At the DFT-LDA level, ScBAl₂N₄ (space group P3m1) shows an E_form of -1.38 eV/atom.
At the GGA-PBE level, Cd₃InScO₆ (space group R3m) (remark: doubtful: it includes the strain energy of another functional's geometry) shows an E_form of -1.68 eV/atom.
At the PBE+D3(BJ) level, PdSeTe (space group P3m1) shows an E_form of -0.33 eV/atom.
According to GGA-PBEsol, ordered AlP₀.₄As₀.₆ (space group R3m) has an E_form of -0.49 eV/atom.
At the PBE+U level, Ruddlesden–Popper Sr₂FeO₃F shows an E_form of -2.91 eV/atom.
At the PET-OMAD-S+D3(BJ) (machine-learned potential) level, InB₄N₃As₂ (space group Cm) shows an E_form of -0.14 eV/atom.
According to GGA-PBEsol, Ti₂NbWCo₈ (space group Pmm2) has an E_form of -0.22 eV/atom.
According to PET-OMat-S (machine-learned potential), ordered Sn₀.₂₅Ge₀.₁₂₅Si₀.₆₂₅ (space group Pm) has an E_form of 0.09 eV/atom.
According to r2SCAN meta-GGA, AlBN2 (space group P3m1) has an E_form of -1.11 eV/atom.
According to GGA-PBEsol, HgIn2Se4 (space group I-4) has an E_form of -0.45 eV/atom.
At the vdW-DF-cx level, Ba₃SiSe (space group P3m1) shows an E_form of -0.95 eV/atom.
At the GGA-PBE level, BaLaRu₂O₆ (space group Fm-3m) shows an E_form of -1.89 eV/atom.